{"formula": "ScIr2In", "sg": "Fm-3m", "xc": "r²SCAN", "formation enthalpy [eV atom⁻¹]": -0.7}
{"formula": "LaMgAl4", "sg": "P6/mmm", "xc": "r²SCAN", "magnetic moment [Bohr magnetons per atom]": 0.0}
{"formula": "Nb2BeSi", "sg": "P2_1/m", "xc": "r²SCAN", "bulk modulus B [GPa]": 190}
{"formula": "Hf2N(210) surface", "sg": "P4_2/mnm", "xc": "r²SCAN", "surface formation energy [J m⁻²]": 2.2}
{"formula": "Nd2MgTiO6", "sg": "P2_1/c", "xc": "r²SCAN", "remark": "4f levels left out", "calculated bandgap energy [eV]": 3.9}
{"formula": "HfCd7Sn8Sb8As8", "sg": "P1", "xc": "r2SCAN+rVV10", "crystal density [g/cm3]": 5.80, "formation energy with respect to competing phases [meV/atom]": 100, "atomisation energy per atom [eV atom⁻¹]": 2.91, "density of states at the Fermi energy [per eV per atom]": 0.17}
{"formula": "Sc8C5", "sg": "C2/m", "xc": "r2SCAN+rVV10", "shear elastic modulus [GPa]": 49, "Young's modulus (Y) [GPa]": 127}
{"formula": "PrPd2Cu3", "sg": "Imm2", "xc": "r²SCAN", "formation enthalpy [eV atom⁻¹]": -0.4}